Simulation summary

crystal, space group, case, theory, remark, result
a 5-layer stack of GaS in AbbA BccB AbbA BccB AbbA stacking, -, "sites lettered from the bottom, anions in capitals", rev-vdW-DF2 with spin-orbit coupling, not checked against measurements, "electrostatic potential offset of layer 2 relative to layer 1 (averaged over each layer's atoms, layers labelled from the bottom) -9.6 mV; electrostatic potential offset of layer 3 relative to layer 2 (averaged over each layer's atoms, layers labelled from the bottom) 16.1 mV; electrostatic potential offset of layer 4 relative to layer 3 (averaged over each layer's atoms, layers labelled from the bottom) -16.1 mV; electrostatic potential offset of layer 5 relative to layer 4 (averaged over each layer's atoms, layers labelled from the bottom) 9.6 mV"
CCC(C)CCHCO/Ru(10-11), -, -, rev-vdW-DF2, -, Bader charge on the adsorbate (net) -2.10 e; ΔΦ upon adsorption (1 adsorbate per 0.93 nm²) -0.04 eV; largest harmonic frequency of the adsorbed species 3012 cm-1
Pbcn HfO2 (010) slab in vacuum (6 cation layers), -, "indexed on a 4.9 × 5.7 × 5.2 Å cell, bare", r²SCAN+rVV10, not checked against measurements, "mean cation Bader charge Q_B in cation layer 1 from the surface, averaged over the upper and lower faces 2.59 e; mean cation Bader charge Q_B in cation layer 2 from the surface, averaged over the upper and lower faces 2.66 e; mean cation Bader charge Q_B in cation layer 3 from the surface, averaged over the upper and lower faces 2.66 e"
(CH3)3CN adsorbed on Si-terminated tetragonal MoSi2(112), -, 1.65 nm² cell, rev-vdW-DF2, -, surface work function at 2.4 adsorbates/nm² 3.35 eV; average Bader charge per adsorbate at a coverage of 2.4 nm⁻² -1.46 e; surface work function at 3.0 adsorbates/nm² 3.10 eV; average Bader charge per adsorbate at a coverage of 3.0 nm⁻² -1.46 e; surface work function at 3.6 adsorbates/nm² 2.84 eV; average Bader charge per adsorbate at a coverage of 3.6 nm⁻² -1.47 e
SiO2 on Si(001) under 1.5% biaxial tension, -, O atom (bonded to 1 Si at 1.53 Å; 0.0 Å from the defect's centre; 5.5 Å into the amorphous SiO2 from the interface) at an O dangling bond (backed by one Si) (charge -1; 5.5 Å into the amorphous SiO2 from the interface) in a stack, PBEsol ΔSCF on HSE06 geometries, atoms' shifts narrowly missed their lab check; one small model of the interface, "O 1s BE shift (reference: mean peak position inside the amorphous SiO2, defect absent) -5.19 eV; initial-state O 1s CLS vs. the mean line of the defect-free a-SiO2 interior -4.63 eV; core-hole screening part of the oxygen 1s XPS peak shift from the mean position inside the defect-free amorphous SiO2 layer -0.56 eV"
bare W(110) surface, -, "full inhibitor layer of octylphosphonic acid (bound by OctPO3H2 → PC8H18O3* + ½ H2), 1.48 nm² cell, 5.4 molecules per nm²", r²SCAN+rVV10, its electronic state is in doubt; some protons have moved, "⟨d(O–W)⟩ for bonds to the surface 2.21 Å; average Bader partial charge of the largest surface-bound fragment of a molecule -0.72 e; Δμ_z of the cell relative to the uninhibited surface, with z along the outward normal and positive meaning positive end outward 2.27 e Å"
wurtzite Ga0.75Sc0.25N with O on 6.25% of the anion sites and compensating vacancies on 2.08% of the cation sites, -, "stress-free, one quasi-random Ga35Sc12N45O3 cell", LDA, not checked against measurements, "low-frequency dielectric constant for E ⊥ c, clamped cell 10.42; ε_∥(0) for E ∥ c at fixed strain 13.14"
"initially bare Cu(111), after adsorbing 9.1 O per nm²", -, 0.66 nm² cell, RPBE//r²SCAN+rVV10, "a rebuilt layer, which a real surface needn't reach; r2SCAN+rVV10 missed its lab check on level shifts", WF 4.52 eV; ΔΦ relative to the unmodified surface -0.15 eV
"I-doped ZnO (P63mc, 2.78% of O sites substituted, 1.2×10²¹ cm⁻³)", -, "periodic array of neutral dopants, at the undoped r2SCAN lattice, no spin-orbit coupling", HSE06 on r²SCAN geometries, this method missed its lab check, "Burstein–Moss shift of the undoped host at the same electron concentration in the rigid-band approximation 1.320 eV; optical effective mass of the undoped host in the rigid-band approximation at the same electron concentration 0.447 m_e; unscreened ħω_p (undoped host, rigid bands, same electron concentration) 1.90 eV"
fluorine substituting for oxygen in amorphous indium gallium zinc oxide (In:Ga:Zn = 2:2:1), -, "at an O site originally bonded to In at 2.05 Å, In at 2.07 Å, In at 2.14 Å, Fermi level at the conduction band minimum, against ½F2 and ½O2", HSE06, a learned potential made the glass; not checked against measurements; one site in one model; includes a lasting rearrangement of the glass, E^f (q = -1) 0.68 eV
gas-phase dissociative electron attachment e⁻ + Mo(NtBu)(NMe2) → Mo(NtBu)⁻ + NMe2, -, -, ωB97M-V//ωB97X-D3(BJ), not checked against measurements, thermochemical threshold E_th(0 K) 2.65 eV
Sb adatom defect in free-standing monolayer MoS2 (2H phase), -, -, r²SCAN+rVV10 with spin–orbit coupling, such values missed their lab check, transition level ε(0/1+) measured from the VBM 0.61 eV; transition level ε(0/1+) measured down from the CBM 1.12 eV; vacuum-referenced (+1/0) charge transition level -5.52 eV; transition level ε(1-/0) measured from the VBM 1.92 eV; transition level ε(1-/0) measured down from the CBM -0.20 eV; vacuum-referenced (0/-1) charge transition level -4.20 eV
gas-phase reaction ScCp2(NHMe) → ScCp2 + NHMe, -, -, a collision-limit estimate on CCSD(T)//PBE0-D3(BJ), not checked against measurements, upper limit of log10 k∞ (k∞ in s⁻¹) at 200 °C -21.2; upper limit of log10 k∞ (k∞ in s⁻¹) at 300 °C -14.0; upper limit of log10 k∞ (k∞ in s⁻¹) at 400 °C -9.0
OH-terminated amorphous InGaZnO4 (6.9 OH nm⁻²), -, "Ta atom (in Cl3HOTa; bonded to O and 3 Cl, and to 2 O of the surface) of the adsorbed product of the step O-TaCl4* + H2O → O-TaCl3(OH)* + HCl (earlier: TaCl5 binds at O-H and loses Cl as HCl), coverage 0.86 per nm²", PBEsol ΔSCF on r²SCAN+rVV10 geometries, "its lab check passed, but had no case like this; one small patch, and a learned potential made the glass; the surface is metastable, as it has a lower form; its calibration, in a metal, may not carry over; the product may have lower forms; less sure, as electrons probably drifted into a level that the hole pulls down; less sure for a transition metal in a compound", Ta 4f7/2 XPS binding energy referred to the vacuum level of the surface before adsorption and calibrated to a single measured peak 31.10 eV
CdS, P63mc, "I1 stacking fault on (0001), under 2% compressive biaxial strain in the plane", r²SCAN, -, expansion normal to the fault plane 0.003 Å; change in electron potential energy across the fault in the direction of the cation face -0.025 eV
SiCl4 adsorbate on hydroxylated α-phase Al2O3(0001) with surface densities of 5.1 nm⁻² terminal OH and 5.1 nm⁻² bridging OH, -, "coverage 0.73 per nm², intact", r²SCAN+rVV10, "not checked against measurements; at best metastable, as a reacted form is lower in r2SCAN+rVV10", binding energy to the surface (negative if bound) -0.41 eV